DFT results

Formula, System, Method, Remark, "Intrinsic activation energy of the surface step, from the adsorbed reactant [eV]"
reaction Ru(chd)(CO)3* → Ru(cyclo[CH2CHCHCHCHCH])(CO)3* + H* on Ru(0001) precovered with 10.1 O per nm², "1.59 nm² cell, chd: 1,3-cyclohexadiene", RPBE//rev-vdW-DF2, "the reactant is unbound in this method, so this means little; the top lies below the separated reactants or products", -0.59